DFT results

We ran PET-OMat-S (machine-learned potential) on WCr8 (space group I4/mmm) and found that its elastic constant C44 is 99.25 GPa, its Poisson's ratio (Hill) is 0.270, its polycrystalline P-wave velocity is 6.405 km s⁻¹, its transverse wave speed cT in a polycrystalline solid is 3.596 km s⁻¹ and its ΘD (elastic) is 518.3 K.
When TaIr2 (space group I41/amd) is calculated with PET-OMat-S (machine-learned potential), the elastic constant C44 is 127.1 GPa, the Poisson's ratio (Hill) is 0.298, the polycrystalline P-wave velocity is 4.832 km s⁻¹, the transverse wave speed cT in a polycrystalline solid is 2.591 km s⁻¹ and the ΘD (elastic) is 345.4 K.
When α-RbN3 is calculated with DFT (r2SCAN), the elastic constant C44 is 10.09 GPa, the Poisson's ratio (Hill) is 0.287, the polycrystalline P-wave velocity is 3.651 km s⁻¹, the transverse wave speed cT in a polycrystalline solid is 1.994 km s⁻¹ and the ΘD (elastic) is 250.0 K.
When Sr2MnPt3Si4 (space group P-4m2) is calculated with PET-OMat-S (machine-learned potential), the elastic constant C44 is 57.70 GPa and the Poisson's ratio (Hill) is 0.307.
We ran MACE-MPA-0 (machine-learned potential) on TiIrCoAl (space group P4mm) and found that its elastic constant C44 is 105.5 GPa, its Poisson's ratio (Hill) is 0.329, its polycrystalline P-wave velocity is 5.597 km s⁻¹, its transverse wave speed cT in a polycrystalline solid is 2.826 km s⁻¹ and its ΘD (elastic) is 396.8 K.
When ZrCr2Al4 (space group I4/mmm) is calculated with SevenNet-l3i5 (machine-learned potential), the elastic constant C44 is 43.24 GPa, the Poisson's ratio (Hill) is 0.308, the polycrystalline P-wave velocity is 6.576 km s⁻¹, the transverse wave speed cT in a polycrystalline solid is 3.462 km s⁻¹ and the ΘD (elastic) is 466.7 K.
When SrMgZnGe2 (space group I-4m2) is calculated with PET-MAD-S 1.6 (machine-learned potential), the elastic constant C44 is 37.38 GPa, the Poisson's ratio (Hill) is 0.222, the polycrystalline P-wave velocity is 4.523 km s⁻¹, the transverse wave speed cT in a polycrystalline solid is 2.703 km s⁻¹ and the ΘD (elastic) is 319.4 K.
We ran PET-OMat-S (machine-learned potential) on Cd2ZnS2Te (space group P3m1) and found that its elastic constant C44 is 15.56 GPa and its Poisson's ratio (Hill) is 0.330.
When Cd2Hg2ZnSe5 (space group I-4m2) is calculated with PET-MAD-S 1.6 (machine-learned potential), the elastic constant C44 is 25.10 GPa and the Poisson's ratio (Hill) is 0.342.
When Ba4Pd4Li3AgZn4 (space group R3m) is calculated with PET-OMat-S (machine-learned potential), the elastic constant C44 is 8.80 GPa, the highest zone-center phonon frequency of the computed cell is 324.5 cm⁻¹, the mixing enthalpy with respect to R3m BaPdAgZn and R3m BaPdLiZn is -0.579 meV atom⁻¹, the Poisson's ratio (Hill) is 0.338, the polycrystalline P-wave velocity is 3.069 km s⁻¹ and the transverse wave speed cT in a polycrystalline solid is 1.520 km s⁻¹.
We ran hybrid DFT (HSE06) on AlBPSb (space group P3m1) and found that its elastic constant C44 is 48.08 GPa, its Poisson's ratio (Hill) is 0.221, its polycrystalline P-wave velocity is 6.671 km s⁻¹, its transverse wave speed cT in a polycrystalline solid is 3.992 km s⁻¹ and its ΘD (elastic) is 490.0 K.
We ran SevenNet-l3i5 (machine-learned potential) on Pd2AuAgSn4 (space group P-3m1) and found that its elastic constant C44 is 20.99 GPa, its Poisson's ratio (Hill) is 0.416, its polycrystalline P-wave velocity is 3.166 km s⁻¹, its transverse wave speed cT in a polycrystalline solid is 1.200 km s⁻¹ and its ΘD (elastic) is 144.1 K.
We ran DFT-PBEsol on MgZrIrIn (space group F-43m) and found that its elastic constant C44 is 97.08 GPa and its Poisson's ratio (Hill) is 0.335.
We ran PET-OMat-S (machine-learned potential) on Sc5Pt4Sn (space group P4/mmm) and found that its elastic constant C44 is 36.71 GPa, its Poisson's ratio (Hill) is 0.352, its polycrystalline P-wave velocity is 3.961 km s⁻¹, its transverse wave speed cT in a polycrystalline solid is 1.894 km s⁻¹ and its ΘD (elastic) is 237.1 K.
We ran SevenNet-0 (machine-learned potential) on Ti3WRu4 (space group R-3m) and found that its elastic constant C44 is 44.31 GPa, its Poisson's ratio (Hill) is 0.403, its polycrystalline P-wave velocity is 5.352 km s⁻¹, its transverse wave speed cT in a polycrystalline solid is 2.160 km s⁻¹ and its ΘD (elastic) is 296.7 K.
We ran PET-OMat-S+D3(BJ) (machine-learned potential) on Zn3In2Se6 (space group R3) and found that its elastic constant C44 is 17.21 GPa, its Poisson's ratio (Hill) is 0.283, its polycrystalline P-wave velocity is 3.636 km s⁻¹, its transverse wave speed cT in a polycrystalline solid is 2.002 km s⁻¹ and its ΘD (elastic) is 226.3 K.
We ran PET-OMat-S (machine-learned potential) on La2Cu6P3 (space group P-62m) and found that its elastic constant C44 is 64.22 GPa, its Poisson's ratio (Hill) is 0.272, its polycrystalline P-wave velocity is 5.096 km s⁻¹, its transverse wave speed cT in a polycrystalline solid is 2.851 km s⁻¹ and its ΘD (elastic) is 371.4 K.
When Ti5PdSb2 (space group I4/mcm) is calculated with SevenNet-l3i5 (machine-learned potential), the elastic constant C44 is 18.04 GPa and the Poisson's ratio (Hill) is 0.378.
We ran MACE-MPA-0+D3(BJ) (machine-learned potential) on K3Cl2I (space group P-3m1) and found that its elastic constant C44 is 12.54 GPa, its Poisson's ratio (Hill) is 0.292, its polycrystalline P-wave velocity is 3.346 km s⁻¹, its transverse wave speed cT in a polycrystalline solid is 1.814 km s⁻¹ and its ΘD (elastic) is 185.0 K.
We ran PET-MAD-S 1.6 (machine-learned potential) on Ra2MgF6 (space group I4/mmm) and found that its elastic constant C44 is 23.71 GPa, its Poisson's ratio (Hill) is 0.314, its polycrystalline P-wave velocity is 3.737 km s⁻¹, its transverse wave speed cT in a polycrystalline solid is 1.947 km s⁻¹ and its ΘD (elastic) is 254.3 K.
We ran PET-OMat-S (machine-learned potential) on Zr2FePd (space group P4/mmm) (remark: doubtful: it relaxed to a cell whose proportions differ from the given one's by over 8%) and found that its elastic constant C44 is 26.11 GPa, its Poisson's ratio (Hill) is 0.406, its polycrystalline P-wave velocity is 4.402 km s⁻¹, its transverse wave speed cT in a polycrystalline solid is 1.749 km s⁻¹ and its ΘD (elastic) is 228.0 K.
We ran PET-OMAD-S (machine-learned potential) on Ag3Cu (space group P4/nmm) and found that its elastic constant C44 is 62.32 GPa, its Poisson's ratio (Hill) is 0.360, its polycrystalline P-wave velocity is 4.057 km s⁻¹, its transverse wave speed cT in a polycrystalline solid is 1.897 km s⁻¹ and its ΘD (elastic) is 256.1 K.
We ran MACE-MPA-0 (machine-learned potential) on BaSrMgPd (space group R3m) and found that its elastic constant C44 is 6.72 GPa, its Poisson's ratio (Hill) is 0.355, its polycrystalline P-wave velocity is 2.558 km s⁻¹, its transverse wave speed cT in a polycrystalline solid is 1.212 km s⁻¹ and its ΘD (elastic) is 120.2 K.
When Sc4InAl3N8 (space group R3m) is calculated with MACE-MPA-0 (machine-learned potential), the elastic constant C44 is 129.0 GPa and the Poisson's ratio (Hill) is 0.234.
We ran PET-MAD-S 1.6 (machine-learned potential) on Ti5WZn2 (space group I4/mmm) and found that its elastic constant C44 is 80.14 GPa, its Poisson's ratio (Hill) is 0.360, its polycrystalline P-wave velocity is 4.874 km s⁻¹, its transverse wave speed cT in a polycrystalline solid is 2.278 km s⁻¹ and its ΘD (elastic) is 303.7 K.
We ran MACE-MPA-0 (machine-learned potential) on W4Cr5 (space group I4/mmm) and found that its elastic constant C44 is 97.75 GPa, its Poisson's ratio (Hill) is 0.327, its polycrystalline P-wave velocity is 5.832 km s⁻¹, its transverse wave speed cT in a polycrystalline solid is 2.957 km s⁻¹ and its ΘD (elastic) is 410.6 K.
We ran MACE-MPA-0 (machine-learned potential) on CsYMnBr6 (space group P312) and found that its elastic constant C44 is 5.38 GPa, its Poisson's ratio (Hill) is 0.328, its polycrystalline P-wave velocity is 2.652 km s⁻¹, its transverse wave speed cT in a polycrystalline solid is 1.342 km s⁻¹ and its ΘD (elastic) is 128.7 K.
When Y2NiN2 (space group I4/mmm) is calculated with MACE-MPA-0 (machine-learned potential), the elastic constant C44 is 57.39 GPa, the Poisson's ratio (Hill) is 0.267, the polycrystalline P-wave velocity is 6.458 km s⁻¹, the transverse wave speed cT in a polycrystalline solid is 3.642 km s⁻¹ and the ΘD (elastic) is 496.0 K.
When KCrOsO6 (space group P312) is calculated with MACE-MPA-0 (machine-learned potential) (remark: not the ground state), the elastic constant C44 is 9.55 GPa, the Poisson's ratio (Hill) is 0.322, the polycrystalline P-wave velocity is 4.011 km s⁻¹, the transverse wave speed cT in a polycrystalline solid is 2.055 km s⁻¹ and the ΘD (elastic) is 273.6 K.
We ran PET-OMAD-S (machine-learned potential) on stannite Ag2CdGeSe4 (space group I-42m) and found that its elastic constant C44 is 20.02 GPa, its Poisson's ratio (Hill) is 0.377, its polycrystalline P-wave velocity is 3.545 km s⁻¹, its transverse wave speed cT in a polycrystalline solid is 1.577 km s⁻¹ and its ΘD (elastic) is 179.6 K.
We ran PET-MAD-S 1.6 (machine-learned potential) on BiInF6 (space group R-3) (remark: doubtful: it relaxed to a cell whose proportions differ from the given one's by over 8%) and found that its elastic constant C44 is 27.37 GPa, its Poisson's ratio (Hill) is 0.175, its polycrystalline P-wave velocity is 2.511 km s⁻¹, its transverse wave speed cT in a polycrystalline solid is 1.576 km s⁻¹ and its ΘD (elastic) is 203.8 K.
We ran MACE-MPA-0 (machine-learned potential) on BaLaZn2Si2 (space group P-3m1) and found that its elastic constant C44 is 30.11 GPa, its Poisson's ratio (Hill) is 0.210, its polycrystalline P-wave velocity is 4.297 km s⁻¹, its transverse wave speed cT in a polycrystalline solid is 2.603 km s⁻¹ and its ΘD (elastic) is 293.3 K.